DFT results

When the cubic NbCoCuIn(110) surface (F-43m, no. 216) (8.7 Å film) is calculated with MACE-MPA-0 (machine-learned potential) (remark: doubtful: this method may have relaxed the cell to another structure than the given one), the surface formation energy is 1.40 J m⁻². When the (110) surface of CrMn2Co (P4/mmm) (8.1 Å film) is calculated with PBEsol (remark: doubtful), the work function φ is 4.93 eV. We ran PBEsol on the trigonal GaB3N3P(11-20) surface (P3m1, no. 156) (4.3 Å film) and found that its electron affinity χ is 4.71 eV. When the cubic PuRh3(111) surface (Pm-3m, no. 221) (4.5 Å film) is calculated with LDA, the surface formation energy is 2.23 J m⁻². When the (110) surface of RhAg3Zn4 (P4/mmm) (10.8 Å film) is calculated with PBEsol (remark: doubtful), the density of electronic states g(E) within roughly 0.2 eV on either side of the Fermi level is 0.338 states/eV per atom. When Cd on the Tl site in monoclinic Na2TlInS4 (P2/m, no. 10) (1 in 4) is calculated with HSE06, the computed maximum gap around the Fermi energy is 1.422 eV, the computed HOMO-LUMO gap is 0.000 eV, the net spin magnetisation per cell is 1 μB and the highest spin magnetic moment among all atomic sites is 0.079 μB. When the orthorhombic Zn3SSeTe(100) surface (Imm2, no. 44) (10.1 Å film) is calculated with Stillinger-Weber (force field), the surface formation energy is 0.89 J m⁻². When the monoclinic VSnS4(001) surface (P2_1/c, no. 14) (12.4 Å film) is calculated with HSE12 (remark: doubtful: this k-mesh is coarse for a metal), the work function φ is 5.05 eV.